When WGe2 (100) [I4/mmm] (5.0 Å slab) is calculated with PBEsol, the DOS near E_F (about ±0.2 eV) is 0.495 states/eV per atom.
We ran LDA on a sheet of 1T-TiSSe [P3m1] (number of layers: 1) and found that its DOS near E_F (about ±0.2 eV) is 0.283 states/eV per atom.
We ran LDA on L21 ZrCu2Al and found that its DOS near E_F (about ±0.2 eV) is 0.309 states/eV per atom and its average electron speed at the Fermi level is 7.246 10⁵ m/s.
When a (001) film of Ta3Ge2Si4 (~13 Å thick ({0001} of the parent hexagonal lattice)) is calculated with PBE, the DOS near E_F (about ±0.2 eV) is 0.614 states/eV per atom.
We ran LDA on LaNiGa2 [Cmmm] and found that its DOS near E_F (about ±0.2 eV) is 0.718 states/eV per atom.
When the (001) surface of CrB [Cmcm] (8.7 Å film) is calculated with rev-vdW-DF2, the DOS near E_F (about ±0.2 eV) is 0.768 states/eV per atom, the DOS spin polarization near E_F is 12.98 % and the largest on-site spin moment is 1.177 μB.
When L11 CuNi (11-20) (7.4 Å slab) is calculated with PBE, the DOS near E_F (about ±0.2 eV) is 1.207 states/eV per atom.
We ran PBE on a (111) film of Mo (~13 Å thick, outermost Mo replaced by Nb) and found that its DOS near E_F (about ±0.2 eV) is 0.956 states/eV per atom.